compound; symmetry; system; theory; remark; result; experiment
(0 1 0) ordered Ta0.5Nb0.5Co surface; P21/m; 3.9-Å-thick slab; MACE-MPA-0 (machine-learned potential); -; specific surface energy 2.35 J/m^2; -
epsilon-TaN; P-62m; chlorine on the nitrogen site, substitution level 1/18; PET-MAD-S 1.6 (machine-learned potential); -; ΔE_sub 5.06 eV; -
S2 Sb1; -; bismuth on the sulfur site (next to 1 Sb) in a sheet, substitution level 1/20; HSE06 hybrid DFT; -; "total spin moment ms of the cell 1 μ_B; largest atomic spin magnetic moment 0.183 μ_B"; -
Ga1 Mg1 Pd1; P-62m; -; DFT (PBEsol); without LO-TO splitting; highest-frequency Γ mode without LO–TO splitting 270 cm^-1; -
Hf5 Sn4; P63/mcm; bismuth on the tin site (8-fold site), substitution level 1/16; r2SCAN meta-GGA; -; ΔE_sub 0.67 eV; -
Sc2FeSiGe; C2/m; -; HSE06 hybrid DFT; -; ΔHf -0.58 eV per atom; -
(1 1 0) Mg2 Pd4 Sn3 surface; C2/m; 7.8-Å-thick slab; HSE12; -; near-Fermi-level density of states (DOS, window half-width ≈ 0.2 eV) 0.310 states/eV per atom; -
HfFe4Ge6; I-42m; -; DFT (PBEsol); -; electron band mass 0.95 m₀; -
2H-NbSe2; -; zirconium on the niobium site, substitution level 1/8; optB88-vdW; doubtful: it includes the strain energy of another functional's geometry; ΔE_sub -0.88 eV; -
(11-20) Ga2 Si2 Sr1 surface; P-3m1; 6.3-Å-thick slab; sX-LDA; -; calculated band gap 0.00 eV; -
Al5 Mo1; P6322; titanium on the molybdenum site, substitution level 1/6; DFT (PBEsol); -; near-Fermi-level density of states (DOS, window half-width ≈ 0.4 eV) 0.290 states/eV per atom; -
(11-20) Ba2 Rh2 Zn1 surface; R-3m; 4.4-Å-thick slab; GAM; -; near-Fermi-level density of states (DOS, window half-width ≈ 0.2 eV) 0.451 states/eV per atom; -
(1 1 0) La5 N1 S4 surface; I4/mmm; 5.7-Å-thick slab; HISS; -; calculated band gap 0.00 eV; -
(0 1 0) Ni1 Y1 Zn3 surface; P21/m; 6.0-Å-thick slab; HSE06 hybrid DFT; -; near-Fermi-level density of states (DOS, window half-width ≈ 0.2 eV) 0.388 states/eV per atom; -
RhAgTe4; P2/m; (100) surface, 20.5 Å film; HSE06 hybrid DFT; doubtful: it includes the strain energy of another functional's geometry; specific surface energy 0.27 J/m^2; -
Al3 Co1 Ni1 W3; P-62c; -; r2SCAN meta-GGA; -; ΔHf 0.08 eV per atom; -
(11-20) Hf1 N1 Zr2 surface; R-3m; 4.8-Å-thick slab; r2SCAN meta-GGA; -; calculated band gap 0.00 eV; -
Ge3O4; Pbam; (010) surface, 12.5 Å film; HSE06 hybrid DFT; -; calculated band gap 2.66 eV; -
(1 0 0) Al3 Ba1 Zn1 surface; I-4m2; 11.2-Å-thick slab; r2SCAN meta-GGA; -; "mean nearest-neighbor separation 2.818 Å; z_max − z_min of the slab's atomic positions 9.441 Å; shortest interatomic distance 2.592 Å"; -
cubic CdSe; F-43m; -; DFT (PBEsol); -; lattice constant a 6.082 Å; a = 6.05 Å (cubic, 300 K)
FeCo5Ga4; P4/mmm; (110) surface, 4.0 Å film; r2SCAN meta-GGA; doubtful; specific surface energy 1.73 J/m^2; -
Au1 Cu1 Sn2; P1; germanium on the tin site (site 3 of 6), substitution level 1/12; r2SCAN meta-GGA; -; ΔE_sub 0.49 eV; -
Pt2 Sc1; Fddd; zinc on the platinum site (next to 6 Pt and 6 Sc), substitution level 1/16; r2SCAN meta-GGA; -; "lattice constant a 5.629 Å; b-axis lattice constant 5.629 Å; cell parameter along the c axis 24.70 Å; average distance from the dopant site to its 12 nearest neighbors 2.848 Å; volume change per atom -0.008 %"; -
Bi1 Cs2 La1 Se4; P2/m; germanium on the bismuth site, substitution level 1/4; DFT (PBEsol); -; "total spin moment ms of the cell 0.978 μ_B; largest atomic spin magnetic moment 0.158 μ_B"; -
Ag1 Cu1 Pd3 Sr1; P63/mmc; -; r2SCAN meta-GGA; -; atomic volume 18.7 Å³ per atom; -
(1 0 0) Rh1 Sn1 Sr1 surface; P4/nmm; 9.0-Å-thick slab; PET-OMAD-S (machine-learned potential); -; specific surface energy 0.74 J/m^2; -
Al5 Ga1 N6; P3m1; neutral vacancy on the nitrogen sublattice (site 2 of 6), supercell of 48 atoms; r2SCAN meta-GGA; doubtful; "total spin moment ms of the cell 0.125 μ_B; largest atomic spin magnetic moment 0.009 μ_B"; -
O7 Sr1 V3; Pmmn; iron on the vanadium site (10-fold site), 16.7% Fe-doped; rMGGAC; doubtful; "calculated largest gap near EF 0.440 eV; calculated HOMO-LUMO gap 0.185 eV"; -
C1 Cd1 N2; R-3m; germanium on the nitrogen site, 3.85% Ge-doped; r2SCAN meta-GGA; -; "total spin moment ms of the cell 1 μ_B; largest atomic spin magnetic moment 0.084 μ_B"; -
Fe1 Rh1 Ta4; P4/mcc; -; optB86b-vdW; -; near-Fermi-level density of states (DOS, window half-width ≈ 0.4 eV) 0.954 states/eV per atom; -
Pd1 Pt2 Ta1; Pmmn; -; r2SCAN meta-GGA; -; "lattice constant a 4.572 Å; b-axis lattice constant 5.551 Å; cell parameter along the c axis 4.865 Å"; -
NaHClBr; Cm; (010) surface, 6.6 Å film; GW (G0W0@r2SCAN); doubtful; calculated band gap 8.17 eV; -